CsPbBr3 in P4/mbm; WC; computed band gap 1.88 eV